We ran r2SCAN+rVV10 on Ba2SrLaZr2Ti2N8 (P4mm) and found that its net magnetic moment μ is 0.0 μB/atom.
We ran derived from displacements and Berry phases for the dielectric response (r2SCAN+U) on Ba2NiWO6 (Fm-3m) and found that its lowest polar transverse optical phonon frequency ω_TO is 137 cm^-1.
When CdSbAs (No. 24) is calculated with r2SCANh, the calculated band-gap energy is 0.6 eV.
When MnGaV2O8 (manganese gallium vanadium oxide) (No. 2) is calculated with r2SCAN+U, with HSE06's ε∞, the highest phonon frequency at Γ with the non-analytical term correction is 1045 cm^-1 and the static birefringence is 1.91.
When ScAlF6 (scandium aluminum fluoride) (No. 148) (temperature: 300) is calculated with HSE, the c-axis lattice thermal conductivity at 300 K from the Boltzmann transport equation with HSE06 is 5.85 W/m-K.
When La3TeI7 (No. 156) is calculated with optB86b-vdW, the crystal density is 4.78 g/cm³ and the decomposition energy ΔE_d (compound minus competing phases) is 105 meV/atom.
When the (001) surface of C54 NbSi2 (Fddd) is calculated with r²SCAN, the E_vac − E_F is 4.2 eV. In the lab, NbSi2 (P6222) shows a work function of 4.2 eV.
We ran r²SCAN on MgNi2Ge (Fm-3m) and found that its G-modulus is 47 GPa and its Young's modulus is 126 GPa.
When MgV2N3 (magnesium vanadium nitride) (No. 194) is calculated with a learned potential, on a structure that the potential relaxed and DFT didn't, the volume of the MLFF-optimized structure without DFT optimization is 8.82 A^3/atom, the MLIP formation energy (MLIP-relaxed structure, no DFT relaxation) is -1.045 eV/atom and the MLIP energy above competing phases (MLIP-relaxed structure, no DFT relaxation) is 41 meV/atom.
When Ge3TeSe2 (No. 62) is calculated with r2SCAN+rVV10, the formation enthalpy is -0.1 eV/atom.
We ran r²SCAN on monoclinic MoGd2O6 and found that its cell volume per atom is 13 A^3/atom.
When KNaCu6S4 (potassium sodium copper sulfide) (No. 164) is calculated with r2SCAN+rVV10, the formation enthalpy is -0.5 eV/atom.
When Pt3Cu2ZnH2 (platinum copper zinc hydride) (No. 123) is calculated with GGA-PBEsol, the bulk modulus is 206 GPa.
When W29Si40Bi8As2 (No. 123) is calculated with r²SCAN, the formation enthalpy is -0.2 eV/atom.
We ran r²SCAN on HfLuHO3 (No. 160) and found that its calculated min. direct gap is 4.27 eV.
When CaZn7O8 (calcium zinc oxide) (No. 156) is calculated with r²SCAN, the formation enthalpy is -1.8 eV/atom.
When the (100) facet of aluminum tantalate (AlTaO4) (No. 109) is calculated with r²SCAN, the ionisation energy is 8.0 eV.
We ran r2SCAN+rVV10 on intermetallic ZrTiRu4Sn2 (No. 123) and found that its crystal density is 10.24 g/cm³, its decomposition energy ΔE_d (compound minus competing phases) is 7 meV/atom and its cohesive energy of the solid is 6.24 eV/atom.
When a (201)-oriented L10 iron palladium surface is calculated with r²SCAN, the surface energy σ is 1.9 J/m².
We ran r2SCAN+U on Ni4O3(O2) (R-3m) and found that its cell volume per atom is 9 A^3/atom.
We ran time-dependent LDA on lanthanum monosulfide (LaS) (No. 194) and found that its position of the main maximum of −Im(1/ε) in TD-DFT is 26.6 eV.
We ran HSE06+D3 on ordered Hg0.2Cd0.8Te (No. 160) and found that its net magnetic moment μ is 0.0 μB/atom.
We ran an NMR calculation (GIPAW in r2SCAN-L, calibrated on measured shifts) on Cu12Si3S8 (Fm-3m) (element: Si) and found that its mean ²⁹Si NMR shift is -175 ppm.
We ran r²SCAN on BeB2N2 (P3m1) and found that its cell volume per atom is 6 A^3/atom.
When MnGe3O8 (No. 71) (temperature: 300) is calculated with Boltzmann equation in r2SCAN, the average frequency-normalised phonon linewidth at 300 K (Boltzmann transport, r2SCAN) is 0.80 % and the fraction of the phonon thermal conductivity carried by interband tunneling at 300 K (r2SCAN BTE) is 1.00 %.
When Cu3In2CrO6 (copper indium chromium oxide) (No. 193) is calculated with r2SCAN+U, the cell volume per atom is 13 A^3/atom.
We ran r²SCAN on sodium indate (NaInO2) (No. 166) and found that its bulk modulus is 105 GPa.
When GeNb2O6 (Pbcn) is calculated with HSE, the net magnetic moment μ is 0.0 μB/atom.
We ran r2SCAN+rVV10 on Li2GeSe2 (P21/m) and found that its calculated band-gap energy is 0.7 eV.
We ran r²SCAN on Ca5Ir3O12 (calcium iridium oxide) (No. 189) and found that its G-modulus is 72 GPa and its Young's modulus is 183 GPa.
We ran Meep, on r2SCAN with the gap of HSE06 on In5Lu5Te8Se2 (No. 166) and found that its wire-grid polarisation extinction ratio for 365 nm light is 66.4 dB.
When rock-salt strontium telluride (No. 225) is calculated with r2SCAN+rVV10, the net magnetic moment μ is 0.0 μB/atom.